Calculated properties

We ran rev-vdW-DF2 on the reaction Ru(acac)2* + H* → Ru(acac)* + Hacac* on Al/Ru-terminated RuAl(110) (Hacac: acetylacetone (enol), acac: acetylacetonate) (remark: the saddle is only one stage's, and another may be higher; DFT didn't follow the whole path) and found that its Ru-O distance in the transition state (breaking bond) is 2.44 Å, its O-H distance in the transition state (forming bond) is 1.00 Å, its magnitude of the transition state's imaginary frequency (rigid slab) is 87 cm-1, its net Bader charge on the adsorbate in the transition state is -1.93 e and its zero-point correction to the forward barrier is 0.04 eV.
When the Sn_Hf–Ti_Hf pair in baddeleyite-type hafnium(IV) oxide (charge +1, spin 1/2, about C1 symmetry, nucleus: O with 3 Hf at 2.15 to 2.24 Å and 1 Ti at 2.24 Å, 2.83 Å from the atom with the most spin) is calculated with DFT-HSE06, the isotropic ¹⁷O hyperfine coupling a is -4.19 MHz, the axial ¹⁷O hyperfine coupling b (A∥ = a + 2b) is -3.58 MHz, the quadrupole coupling eQVzz/h of ¹⁷O is -1.67 MHz, the field-gradient asymmetry η is 0.57, the net spin on the atom (in its Voronoi cell) is 0.018 electrons and the net s spin on the atom (in its PAW sphere) is 0.001 electrons.
When a SnSe2-supported ZrSSe layer (Se-Zr-S bottom to top) in AbC BcA registry (registry given bottom first, anions in caps, strained to a shared lattice constant a) is calculated with rev-vdW-DF2 (remark: not checked against measurements; sensitive to the choice of valence shells), the energy relative to AbC AbC stacking is 20.74 meV per unit cell and the interlayer spacing between the facing atomic planes is 3.084 Å.
We ran BEEF-vdW on rescaled rev-vdW-DF2 geometries on Sn_Ni in the outermost plane of the ferromagnetic Ni(100) surface (remark: the same calculation in rev-vdW-DF2 missed its lab check on pure metals) and found that its substitution energy (Sn taken from solid α-Sn, Ni returned to ferromagnetic solid Ni) is -1.63 eV and its segregation energy (from the like site 5.2 Å deep, negative if this site is favored) is -1.51 eV.
We ran LAK on r2SCAN geometries on an O atom (bonded to 3 Ga; 3.65 Å from the defect) at an O vacancy holding two H (charge +2; as one H on metal and a hydroxyl; the missing O was bonded to 3 Ga; nearest metals Ga at 1.9 Å, Ga at 2.0 Å, Ga at 2.1 Å, Zn at 3.0 Å and Ga at 3.1 Å) in amorphous Ga-Zn oxide (Ga:Zn = 5:1) (remark: such values missed their lab check; a learned potential made the glass) and found that its quadrupole coupling C_Q of ¹⁷O is 5.16 MHz.
When V_O defect in amorphous In-W-Zn oxide, In/W/Zn = 3/1/2 (site-averaged) is calculated with DD-PBE0 (remark: a learned potential made the glass; not checked against measurements; in r2SCAN it would probably ionise first at most sites; a larger cell would probably lower r2SCAN's barrier at some sites), the lowest single-hop barrier (charge 0, the vacancy moves) is 1.20 eV.
When the reaction Si-CH3 + CH3OH → Si-OCH3 + CH4 of one molecule with one Si-CH3 bond in OSG (SiCOH) with one methyl group per three Si atoms (modeled as Si30C10O55H30) (at a representative bond of 1.83 Å, the attacked Si has O at 1.61, 1.63 and 1.65 Å and C at 1.83 Å, the leaving C has 3 H and 1 Si at angles of 110°, 111°, 112° to the bond) is calculated with rev-vdW-DF2 on r2SCAN+rVV10 geometries (remark: barely checked against measurements; the glass is a bond-switching model; probably about 0.2 eV too low, to judge by coupled cluster on molecules), the transition-state energy (relative to the free gas and the empty glass) is 1.73 eV and the activation barrier (from the molecule's lowest state beside the bond) is 2.19 eV.
When the etch step (*Si)SiCl3 + H2O(g) → *SiH + SiCl3(OH)(g) (H2O breaking the last Si-Si back bond; once the site has reacted with 2 Cl2) on Si(100)-(2×1), with one Cl on each dimer atom (1.18 nm² cell) is calculated with HSE06-D3(BJ)//r2SCAN+rVV10 with a CCSD(T) cluster correction (remark: r2SCAN+rVV10 missed its lab check on barriers; includes the strain of a crowded layer; may include the relief of strain in an etched pit; the saddle covers only part of the step; the saddle may be that of another motion), the reverse barrier (from the adsorbed products) is 4.12 eV.
We ran r2SCAN on HSE06 geometries on Mo on C's site in C (Fd-3m) (charge -1, spin 1/2, about D2d symmetry, nucleus: C with 4 C at 1.54 to 1.56 Å, 2.96 Å from the atom with the most spin, mean of 4 alike) (remark: in a test radical the isotropic part was over 25% off the all-electron value) and found that its isotropic ¹³C hyperfine coupling a is 2.25 MHz and its axial ¹³C hyperfine coupling b (A∥ = a + 2b) is 0.76 MHz.
When the reaction Ir(MeCp)(cod)* + O* → Ir(cyclo[C(CH2)CHCHCHCH])(cod)* + OH* on Ir(111) precovered with 7.4 O per nm² (1.61 nm² cell, cod: 1,5-cyclooctadiene) is calculated with harmonic transition-state theory on r2SCAN+rVV10//rev-vdW-DF2 (remark: the same calculation in rev-vdW-DF2 missed its lab check on clean surfaces' barriers; includes a transfer of charge that depends on the cell, and is probably overstated; the barrier may be too high, as the path starts above the reactants' lowest state; may be too fast, as any rise to the separated fragments isn't counted), the log10 of the forward rate constant in s⁻¹ (200 °C, per site at unit coverages) is 0.7, the log10 of the forward rate constant in s⁻¹ (300 °C, per site at unit coverages) is 2.8 and the log10 of the forward rate constant in s⁻¹ (400 °C, per site at unit coverages) is 4.3.
When the cleavage of the Si–O bond by H3PO4 in water for the Si(OSiH3)(OH)2-OSiH3 cluster model of SiO2 (associative attack at 1 molar etchant, with 6 more water molecules included explicitly) is calculated with r2SCAN-D4/SMD//B3LYP-D4 (remark: this method missed its lab check; the change with temperature is unreliable), the log10 of the Eyring rate per bond in s⁻¹ (80 °C, 1 mol/L of etchant) is 1.2 and the log10 of the Eyring rate per bond in s⁻¹ (160 °C, 1 mol/L of etchant) is 1.2.
When the (100) surface of Co (cobalt metal) (Fm-3m, no. 225) (without surface reconstruction) is calculated with r2SCAN+rVV10 on rescaled PBEsol geometries (remark: not checked against measurements), the work function is 4.45 eV. Experiment gives Co (fcc, Fm-3m) a work function of 5 eV.
We ran binary-encounter-Bethe (BEB) theory on G0W0 levels//ωB97X-D3(BJ) on gaseous Sr(OH)2 (name: dihydroxostrontium) (remark: not checked against measurements) and found that its total electron-impact ionization cross section at 70 eV is 8.61 Å², its total electron-impact ionization cross section at 100 eV is 8.38 Å², its total electron-impact ionization cross section at 200 eV is 6.72 Å², its total electron-impact ionization cross section at 500 eV is 3.99 Å² and its total electron-impact ionization cross section at 1000 eV is 2.43 Å².
We ran RPBE on r2SCAN geometries on dissolved Ag in ZrB2 (P6/mmm) (rich limits set by the pure elements or spontaneous vacancies, ignoring other compounds) (remark: not checked against measurements; may not be converged with the cell's size; this route is in doubt) and found that its equilibrium activation energy of diffusion as an interstitial, from its most stable site (Zr-rich) is 9.29 eV and its equilibrium activation energy of diffusion as an interstitial, from its most stable site (B-rich) is 10.61 eV.
When boron atoms inserted at random interstitial positions in Al3Sc (scandium trialuminide) (Pm-3m, no. 221) (concentration of 12.0 per 100 host sites) is calculated with DFT-PBEsol, the density is 2.97 g/cm³ and the volume change from the perfect crystal with as many sites (uncertain by 0.5 points or more) is 8.2 %.
When a surface Ta atom (bonded to 3 N, and to Cl of the adsorbate; level with the adsorbate-free surface's top heavy atom; one of 2 alike) beside reacted SiMe3Cl (split into C2H6Si (on Ta), CH3 (on Ta) and Cl (on Ta)) on bare θ-TaN(0001), ending in Ta (at a coverage of 1.12/nm²) is calculated with RPBE ΔSCF on r2SCAN+rVV10 geometries (remark: its lab check passed, but had no case like this; the surface is metastable, as it has a lower form; its calibration, in a metal, may not carry over; other products may be lower), the core-level Ta 4f7/2 binding energy (from the Fermi level, calibrated to one measured line) is 22.68 eV.